MnAl (Pm-3m), Hf substituting for Mn, 1 in 16; PET-OMat-S (machine-learned potential); energy of substitution: 1.16 eV
Hf4NbS10 (C2/m), Sb substituting for S (site 3 of 5), 1 in 30; DFT (LDA) (remark: doubtful: it includes the strain energy of another functional's geometry); energy of substitution: 3.11 eV
BeSe (beryllium selenide) (#164), S_Se defect, 1/18 substitution; r2SCAN+D3(BJ); energy of substitution: -0.61 eV
Mg3Zn5S5Te3 (P3m1), As substituting for S (site 5 of 5), 1 in 15; DFT-HSE06 (remark: doubtful: it includes the strain energy of another functional's geometry); energy of substitution: 2.22 eV
Hf2NiCu3Al2 (#156), Sc_Hf defect (14-fold site), 1/8 substitution; r2SCAN+SOC (remark: doubtful: it includes the strain energy of another functional's geometry); energy of substitution: -0.10 eV
Hg2Zn2S3Te (#6), Al_Zn defect (site 2 of 4), 1/8 substitution; DFT-HSE06 (remark: doubtful: it includes the strain energy of another functional's geometry); energy of substitution: 0.23 eV
Mg2CdZnS4 (#121), Ag_Cd defect, 1/5 substitution; DFT-PBEsol; energy of substitution: 2.12 eV
wolframite-type MgWO4 (P2/c), Cu substituting for Mg, 1 in 4; DFT-PBEsol; energy of substitution: 5.40 eV
Au2ZnAt4 (#111), In_Zn defect, 1/4 substitution; DFT-HSE06; energy of substitution: 0.87 eV
Cu2ZnSnS4 (I-4), Te substituting for S, 1 in 16; DFT-PBEsol; energy of substitution: 1.01 eV
PtInF6 (#12), Sn_In defect, 1/4 substitution; HSE06+D3(BJ) (remark: doubtful: it relaxed to a cell whose proportions differ from the given one's by over 8%); energy of substitution: -0.05 eV
ScAl5N6 (#156), In_Al defect (site 1 of 5), 1/20 substitution; SevenNet-l3i5 (machine-learned potential); energy of substitution: 3.39 eV
Mo2Rh3Co3 (#187), Au_Co defect, 1/9 substitution; DFT-PBEsol; energy of substitution: 0.73 eV
Y9In3N2 (#164), Sn_In defect (site 2 of 2), 1/6 substitution; DFT-r2SCAN; energy of substitution: -0.26 eV
BaCaPt2Ga2 (#164), Mg_Ca defect, 1/4 substitution; DFT-PBEsol; energy of substitution: 0.35 eV
tetragonal Ru2Ge3, Fe_Ge defect (5-fold site), 1/24 substitution; vdW-DF-cx (remark: doubtful: it includes the strain energy of another functional's geometry); energy of substitution: 2.60 eV
alpha-Ti3C2Si, Sb_Si defect, 1/8 substitution; PET-OMat-S (machine-learned potential); energy of substitution: 0.51 eV
Ga2AlP2As (#156), Sn_P defect (site 3 of 4), 1/12 substitution; PET-OMAD-S (machine-learned potential); energy of substitution: 1.82 eV
SrMg4Pd2 (P42/mnm), Au substituting for Pd, 1 in 8; DFT (LDA) (remark: doubtful: it includes the strain energy of another functional's geometry); energy of substitution: -0.22 eV
Ga5Al3As2Sb6 (#6), Ge_As defect (next to 2 Al and 2 Ga), 1/4 substitution; DFT-r2SCAN; energy of substitution: 1.24 eV
rhombohedral molybdenum disulphide, Sb_S defect (site 2 of 2), 1/32 substitution; vdW-DF (remark: doubtful: it includes the strain energy of another functional's geometry); energy of substitution: 2.74 eV
Hf2Si (dihafnium silicide) (#140), Ga_Hf defect, 1/16 substitution; DFT-r2SCAN; energy of substitution: 1.88 eV
Cd3HgSe2Te2 (#8), Sb_Te defect (next to 2 Cd and 2 Hg), 1/8 substitution; DFT-r2SCAN; energy of substitution: 1.36 eV
Nb5Se4 (#87), Ca_Nb defect (12-fold site), 1/15 substitution; DFT-PBEsol; energy of substitution: 1.50 eV